intermetallic MnCu2Ga (space group No. 225) was studied in PET-OMat-S (machine-learned potential), where its lowest Γ-point phonon frequency excluding acoustic modes (imaginary reported as negative) equals 144.3 cm-1.
Within MACE-MPA-0 (machine-learned potential), Cd3MgSTe3 (space group No. 6) is found to have a lowest Γ-point phonon frequency excluding acoustic modes (imaginary reported as negative) of 28.48 cm-1.
Within PET-OMAD-S (machine-learned potential), Be2S4TeZn3 (space group No. 160) is found to have a lowest Γ-point phonon frequency excluding acoustic modes (imaginary reported as negative) of 47.47 cm-1, a κ_l,avg (300 K) of 22.17 W/(m·K), a κ_lat ⊥ c at 300 K of 24.92 W/(m·K), a κ_L,c(300 K) of 16.68 W/(m·K) and an average lattice thermal conductivity of the isotopically pure crystal at 300 K of 24.09 W/(m·K).
TiAu4 (space group I4/m) (+0.75% uniaxial strain along [100]) was studied in r2SCAN meta-GGA, where its lowest Γ-point phonon frequency excluding acoustic modes (imaginary reported as negative) equals 64.75 cm-1.
GaAl3N2Bi2 (space group Cmm2) (on the lattice of GaAl3N2Sb2) was studied in r2SCAN meta-GGA, where its lowest Γ-point phonon frequency excluding acoustic modes (imaginary reported as negative) equals -111.9 cm-1.
Within r2SCAN meta-GGA, intermetallic IrPt4 (space group No. 87) (uniaxial strain ε = -1% along [110]) is found to have a lowest Γ-point phonon frequency excluding acoustic modes (imaginary reported as negative) of 97.68 cm-1.
AlGaPSb (space group No. 26) was studied in r2SCAN meta-GGA, where its lowest Γ-point phonon frequency excluding acoustic modes (imaginary reported as negative) equals 57.55 cm-1.
ordered Ge0.25Si0.75 (space group No. 10) (-1.5% (010) biaxial strain) was studied in Tersoff (force field), where its lowest Γ-point phonon frequency excluding acoustic modes (imaginary reported as negative) equals 132.0 cm-1.
Within DFT (PBEsol), intermetallic HfCuNiAl (space group No. 186) is found to have a lowest Γ-point phonon frequency excluding acoustic modes (imaginary reported as negative) of 101.5 cm-1, an ab-plane electron-phonon resistivity at 300 K of 27.52 μΩ cm, a phonon contribution to the c-axis resistivity at 300 K of 56.88 μΩ cm, an electron-phonon coupling constant λ of 0.349 and an electron mean free path λ (300 K) of 5.064 nm.
Within DFT (PBEsol), CaWO4 (space group I41/a) is found to have a lowest Γ-point phonon frequency excluding acoustic modes (imaginary reported as negative) of 76.65 cm-1, an average electronic part of the relative permittivity of 3.929, a directionally averaged long-wavelength refractive index of 1.982 and a birefringence (n_e − n_o) of 0.021. Experimentally, CaWO4 (I41/a) has an electronic permittivity of 3.5 (single crystal, along c), a refractive index of 1.918 (scheelite, at 589 nm) and a size of the birefringence of 0.016 (scheelite, single crystal, at 589 nm).
Within vdW-DF-cx, montroydite (mercury monoxide) (space group No. 62) (sheared by +2.25% between the [100] and [001] axes) (remark: doubtful: it relaxed to a cell whose proportions differ from the given one's by over 8%) is found to have a lowest Γ-point phonon frequency excluding acoustic modes (imaginary reported as negative) of 45.43 cm-1.
Within HSE06 hybrid DFT, Zr4RuCu (space group Cmmm) (-0.5% biaxial strain in the (100) plane) is found to have a lowest Γ-point phonon frequency excluding acoustic modes (imaginary reported as negative) of 106.4 cm-1.
Within r2SCAN+D3(BJ), the sodium cesium niobium oxide Na2CsNbO4 (space group No. 121) (-1% (001) biaxial strain) is found to have a lowest Γ-point phonon frequency excluding acoustic modes (imaginary reported as negative) of 91.83 cm-1, an average electronic part of the relative permittivity of 2.878, a directionally averaged long-wavelength refractive index of 1.696 and a birefringence (n_e − n_o) of 0.016.
Within DFT (PBEsol), C3Si2Zr (space group No. 44) is found to have a lowest Γ-point phonon frequency excluding acoustic modes (imaginary reported as negative) of 167.0 cm-1.
BaO2 (barium dioxide) (space group No. 71) was studied in HSE06 hybrid DFT, where its lowest Γ-point phonon frequency excluding acoustic modes (imaginary reported as negative) equals 132.7 cm-1.
Within SevenNet-0 (machine-learned potential), the lutetium gallium nitride Lu3GaN (space group No. 221) is found to have a lowest Γ-point phonon frequency excluding acoustic modes (imaginary reported as negative) of 49.37 cm-1.